Simulation summary

- InGaZnO₄ (amorphous), Ga atom (neighbours O at 1.86, 1.92, 1.94 and 1.96 Å; H at 1.65 Å; nearest metal Zn at 2.81 Å; 1.65 Å from the defect) at interstitial H (charge -1; as H on metal; nearest metals Ga at 1.7 Å, Zn at 1.7 Å, Zn at 2.8 Å, Ga at 3.1 Å and Zn at 3.2 Å): HSE06 ΔSCF on r2SCAN geometries (remark: not checked against measurements; a learned potential made the glass; usually not the lowest form at this charge; without the cell's charged background, about 0.2 eV higher per unit of positive charge) core-level Ga 2p binding-energy shift (relative to its element's mean in the defect-free film) -0.47 eV